First-principles data

According to r2SCAN meta-GGA, BaSrMgTeO₆ (space group F-43m) (at T = 300 K) has a median free path (heat carriers) of 4.3 nm, a median speed (heat carriers) of 2.9 km/s and a median lifetime (heat carriers) of 2.0 ps. According to r2SCAN meta-GGA, Li2PdP2O7 (space group Imma) (at 300 K) has a median free path (heat carriers) of 38 nm, a median speed (heat carriers) of 2.4 km/s and a median lifetime (heat carriers) of 13 ps. At the r2SCAN meta-GGA level, SnGe₃ (space group P-4m2) (at T = 300 K) shows a median free path (heat carriers) of 240 nm, a median speed (heat carriers) of 2.4 km/s and a median lifetime (heat carriers) of 100 ps. At the r²SCAN+rVV10 level, VO(PO4) (space group P4/n) (at 300 K) shows a median free path (heat carriers) of 38 nm, a median speed (heat carriers) of 3.4 km/s and a median lifetime (heat carriers) of 9.5 ps. At the r2SCAN meta-GGA level, PtSnSe (space group P2₁3) (at T = 600 K) shows a median free path (heat carriers) of 62 nm, a median speed (heat carriers) of 2.2 km/s and a median lifetime (heat carriers) of 26 ps. At the r2SCAN meta-GGA level, InGa₂N₃ (space group Cc) (at T = 300 K) shows a median free path (heat carriers) of 290 nm, a median speed (heat carriers) of 3.6 km/s and a median lifetime (heat carriers) of 70 ps. According to r²SCAN+U, BaMn(AsO₄)₂ (space group C2/m) (at T = 300 K) has a median free path (heat carriers) of 3.2 nm, a median speed (heat carriers) of 2.4 km/s and a median lifetime (heat carriers) of 1.4 ps. At the r2SCAN meta-GGA level, CaGeS₂ (space group Pmc2₁) (at T = 600 K) shows a median free path (heat carriers) of 3.9 nm, a median speed (heat carriers) of 2.5 km/s and a median lifetime (heat carriers) of 1.6 ps. At the r²SCAN+rVV10 level, InGeTe₃ (space group P-31m) (at T = 600 K) shows a median free path (heat carriers) of 17 nm, a median speed (heat carriers) of 1.8 km/s and a median lifetime (heat carriers) of 8.4 ps. At the r²SCAN+U level, hexagonal elpasolite Cs₂NaCrF₆ (at T = 300 K) shows a median free path (heat carriers) of 21 nm, a median speed (heat carriers) of 2.0 km/s and a median lifetime (heat carriers) of 9.5 ps. At the r²SCAN+rVV10 level, CaMg5Sb4 (space group P-3m1) (at 300 K) shows a median free path (heat carriers) of 12 nm, a median speed (heat carriers) of 2.0 km/s and a median lifetime (heat carriers) of 5.5 ps. According to r2SCAN meta-GGA, Ir₃Sn₇ (space group Im-3m) (at T = 600 K) has a median free path (heat carriers) of 21 nm, a median speed (heat carriers) of 2.3 km/s and a median lifetime (heat carriers) of 6.4 ps.